Calculated properties

r2SCAN gives the (10-11) facet of ScAl3 (#194) (top layer a half-occupied layer of Sc, then a half-occupied layer of Al and 2 Al) an electron work function of 4.1 eV.

r2SCAN predicts that the (1 0 1) facet of Ti2Cu3 (#139) (top layer Cu, then Cu and Cu) has an electron work function of 4.3 eV.

r2SCAN predicts that the (1 0 1) facet of MgBeSi2P4 (#82) (top layer a half-occupied layer of Mg, then P and Si) has an electron work function of 4.7 eV.

r2SCAN predicts that the (10-11) facet of La3Pt4 (#148) (top layer La, then Pt) has an electron work function of 2.9 eV.

r2SCAN gives the (1 0 0) facet of SrCo2GeN (#63) (top layer SrCo2GeN, then SrCo2GeN) an electron work function of 3.7 eV.

r2SCAN gives the (111) surface of TiMnFeGe (F-43m) (ending in Mn over Ge) an electron work function of 3.2 eV.

r²SCAN+rVV10 predicts that the (0 0 1) facet of Y4IrTe2Se (#10) (top layer 2 Te, then 2 Y) has an electron work function of 5.6 eV.

r2SCAN predicts that the (10-11) facet of Ti2SnC MAX phase (top layer Sn, then Ti and C) has an electron work function of 4.0 eV.

r2SCAN gives the (1 1 0) facet of MgZnRhO4 (#74) (top layer Zn, then MgRhO4) an electron work function of 4.6 eV.

r2SCAN predicts that the (1 1 0) facet of A15 Ta3Au (top layer Au, then Ta) has an electron work function of 4.9 eV.

r2SCAN gives the (02-21) facet of Cu3VSeS3 (#160) (top layer 3 Cu, then S) an electron work function of 5.8 eV.

r²SCAN+rVV10 predicts that the (1 0 -1) facet of Ba2GaBiP (#11) (top layer Bi, then Ba) has an electron work function of 2.7 eV.

r2SCAN gives the (0 0 1) facet of ZrPdSb (#62) (top layer Pd, then Sb) an electron work function of 4.2 eV.

r2SCAN predicts that the (10-11) facet of Ti4GeC3 MAX phase (top layer Ge, then Ti, Ti, C, TiC, Ge, C, Ti, Ti, Ti (out of TiC), Ti, C, C, C and TiC) has an electron work function of 4.0 eV.

r2SCAN gives the (0 0 1) facet of YRu4Sn6 (#121) (top layer 2 Sn, then 2 Ru) an electron work function of 4.8 eV.

r2SCAN predicts that the (1 0 1) facet of SrRhGeN (#129) (top layer Sr, then Rh) has an electron work function of 2.8 eV.

r2SCAN gives the (0 0 1) facet of Sr3Pt4Si2 (#12) (top layer Pt, then SrSi) an electron work function of 3.4 eV.

r2SCAN predicts that the (10-1) surface of Rh3PtGe4 (Pm) (ending in Ge over Ge and RhPt) has an electron work function of 5.0 eV.

r2SCAN gives the (1 0 1) facet of RhTaO4 (#109) (top layer a half-occupied layer of Rh, then O) an electron work function of 5.6 eV.

r2SCAN predicts that the (01-12) surface of Hf3Zr5N8 (R-3m) (ending in Hf2Zr2N4 over HfZr3N4) has an electron work function of 2.1 eV.

r²SCAN+rVV10 gives the (1 0 0) facet of Ag2FeSnSe4 (#31) (top layer a half-occupied layer of Ag2Se2, then FeSnSe2) an electron work function of 5.5 eV.

r²SCAN+rVV10 predicts that the (01-12) facet of CdSnAsP (#160) (top layer a half-occupied layer of Cd, then AsP) has an electron work function of 5.0 eV.

r2SCAN predicts that the (-1 2 1) facet of Ba13Bi11O36 (#2) (top layer 4 O, then 2 O) has an electron work function of 4.7 eV.

r2SCAN predicts that the (0 0 1) facet of BaRuO4F (#2) (top layer 2 O, then Ru) has an electron work function of 5.0 eV.